Task: estimate the GGA-PBEsol result for Sr2MgSb2 in Cmc21 (-1.6% uniaxial strain along [001]).
Answer: strain energy Es 0.567 meV/atom and σ (uniaxial, tension positive) -0.348 GPa

Q: What does HSE12 give for half-Heusler ErPtSb?
A: The maximum site-projected spin moment is 3.023 μ_B.

Task: estimate the PET-OMat-S (machine-learned potential) result for V2CSb in P63/mmc.
Answer: heat of formation -0.33 eV/atom

Q: What does r2SCAN+rVV10 give for MnNb2Rh3 in P4/mmm (remark: not the ground state)?
A: The heat of formation is -0.44 eV/atom.

Q: What does r²SCAN give for CaLa2Ga3 intermetallic in P4/mmm (+1.2% axial strain in the [001] direction)?
A: The min. optical phonon freq. at Γ (imag. as negative) is 57.27 cm-1.

Q: What does GGA-PBEsol give for Ba2N2F in C2/c?
A: The near-Fermi-level density of states (DOS, window half-width ≈ 0.2 eV) is 0.382 states/eV per atom.

Task: estimate the HSE12s result for VTaGe4 (vanadium tantalum germanide) in C2/m (under 20 GPa pressure).
Answer: min. optical phonon freq. at Γ (imag. as negative) 161.4 cm-1

Q: What does HSE give for TeS2 in C2?
A: The computed min. direct gap is 2.267 eV.

Task: estimate the optB88-vdW result for WPt5 intermetallic in P-62m (+2% axial strain in the [1-100] direction).
Answer: atomic volume 15.8 Å³ per atom

Q: What does r2SCAN+SOC give for TaNb5Mo4Rh2 intermetallic in I4/mmm?
A: The near-Fermi-level density of states (DOS, window half-width ≈ 0.4 eV) is 0.662 states/eV per atom and the mixing enthalpy with respect to P4/mmm Ta3Mo2Rh and P4/mmm Nb3Mo2Rh is 1.628 meV/atom.

Q: What does GGA-PBEsol give for K2CdBr3Cl in Cm?
A: The atomic volume is 30.6 Å³ per atom.

Task: estimate the PET-OMat-S (machine-learned potential) result for MnZn6CoN2 (manganese zinc cobalt nitride) in I4/mmm (remark: doubtful: the cell and its end members may not have kept one structure).
Answer: mixing enthalpy with respect to P4/mmm Zn3CoN and P4/mmm MnZn3N 4.035 meV/atom